Calculated properties

When Hf4TaC4N [I4/m] is calculated with r²SCAN, the density is 13.23 g/cm³, the energy above competing phases is 46 meV/atom, the cohesive energy is 8.05 eV/atom and the states at Fermi level is 0.22 per eV per atom.

When Sb8Te9 [R-3m] is calculated with r2SCAN+rVV10, the density is 6.37 g/cm³, the energy above competing phases is -2 meV/atom, the cohesive energy is 2.76 eV/atom and the states at Fermi level is 0.01 per eV per atom.